Calculated properties

Experimentally, unstrained SiO2 (amorphous, fused silica) has a band gap of 9.0 eV (298 K). Within HSE06@PBE, SiO2 (space group #15) (ε_[001] = +3%, uniaxial) is found to have a calculated bandgap of 7.22 eV. KBe2BO3H2 (space group R32) (on the lattice of KBe2BO3F2) was studied in HSE06@PBE, where its calculated bandgap equals 5.95 eV. MoPI (space group #187) (at 4 GPa) was studied in rev-vdW-DF2, where its calculated bandgap equals 0.00 eV. Within SevenNet-l3i5 (machine-learned potential), NiV2 intermetallic (space group #225) is found to have a C11 of 133.9 GPa, a C12 of 134.5 GPa and a C44 of -28.65 GPa.